Calculated properties

formula	symmetry	method	Poisson's ratio from the Hill-averaged bulk and shear moduli	speed of sound (longitudinal, polycrystalline) [km/s]	vt (polycrystal) [km/s]	ΘD (elastic) [K]
Sr2IrZn	#38	DFT-PBEsol	0.275	3.199	1.782	197.4